First-principles data

crystal; system; method; remark; result
Ta_4 on α-cristobalite SiO₂(101) with 4.9 F/nm²; lowest-energy 3D or upright configuration; r2SCAN+rVV10; -; "minimum Ta–Ta distance within the cluster 2.52 angstrom; nearest-neighbor distance to a surface F atom 2.20 angstrom; net Bader charge of the cluster 1.25 e; Hirshfeld-partitioned net spin moment on the supported cluster 0.1 Bohr magnetons; adhesion energy relative to the free cluster frozen in its supported geometry (positive = bound) 2.11 eV"
Cl in place of one Mo atom 5.0 Å below the Si-terminated tetragonal MoSi2(112) surface; Cl relaxes off the site; rev-vdW-DF2; -; "height of the chlorine atom over the uppermost atoms of the pristine surface -4.66 angstrom; displacement Δr of Cl from its nominal lattice site 0.86 angstrom; d_min(Cl–Si) 2.13 angstrom; net charge on chlorine (Bader partitioning) -0.99 e; maximum host-atom displacement 0.34 angstrom"
threefold-coordinated Ge with two O and one Ge neighbours and an unpaired dangling bond, near the GeO₂/Ge(001) interface (model 2); d_int = 1.2 Å (in a-GeO₂, from interface #1); TASK; "one site in one model; a metastable level in HSE06; the same calculation in HSE06 missed its lab check"; "thermodynamic charge-state transition energy (+1/0) from the top of the germanium valence band 0.18 eV; thermodynamic charge-state transition energy (0/-1) from the top of the germanium valence band 0.26 eV"
free-standing (111) slab of polar orthorhombic (Pca21) Hf₀.₅Zr₀.₅O₂ with 5 cation layers; polar axis: c, ordering: alternate Hf and Zr planes, adsorbate loading per face: 3 NH₃ per 45 Å²; r2SCAN+rVV10; not checked against measurements; ΔE_bulk of the parent phase relative to the m-phase (P21/c) 38.7 meV per cation
a-InGaZnO₄ at a low density of 4.75 g/cm³; O atom (bonded to 1 Ga and 2 Zn at 1.83 to 1.92 Å), melt-quench model no. 2, without defects; r2SCAN with semicore states; "such values missed their lab check; a learned potential made the glass"; nuclear quadrupole coupling constant C_Q of ¹⁷O 5.04 MHz
reaction Ru(PhEt)(chd)* → Ru(cyclo[CH2CHCHCHCHCH])(PhEt)* + H* on Ru(0001) precovered with 0.6 PhEt per nm²; 1.59 nm² cell, PhEt: ethylbenzene, chd: 1,3-cyclohexadiene; harmonic transition-state theory on optB88-vdW//rev-vdW-DF2; "the same calculation in rev-vdW-DF2 missed its lab check on clean surfaces' barriers; may be too fast, as any rise to the separated fragments isn't counted"; "log10 of the forward rate constant in s⁻¹ at 200 °C 4.6; log10 of the forward rate constant in s⁻¹ at 300 °C 6.0; log10 of the forward rate constant in s⁻¹ at 400 °C 7.1"
clean, 2×1-reconstructed (001) face of silicon; "band of the bend of SiH bonded to C and two Si (the 3rd highest in wavenumber of 3 such; one mode per cell) at the reacting site after the step Si2H6(g) → Si2H5* + H* (at the two atoms of one dimer (bare Si and bare C)), 2.4 nm² supercell"; DFT-PBEsol; the product may have lower forms; harmonic vibrational frequency 567 cm^-1
Ga-Zn-O in the amorphous phase (Ga:Zn at. ratio 5:1); "O atom (of a hydroxyl; neighbours Ga at 1.86 Å (which has 4 O), Zn at 2.15 Å (4 O); H at 0.972 Å; 0.97 Å from the defect) at interstitial H (charge -1; as a hydroxyl; nearest metals Ga at 2.3 Å, Zn at 2.8 Å, Ga at 3.0 Å, Ga at 3.1 Å and Ga at 3.1 Å)"; HSE06 on r2SCAN geometries; "such values missed their lab check; a learned potential made the glass; metals trap two of the electrons, and in HSE06 such forms are almost never as stable as charge +1; the sign means little, as η is near 1"; "nuclear quadrupole coupling constant C_Q of ¹⁷O -7.05 MHz; electric-field-gradient (EFG) asymmetry η 0.98"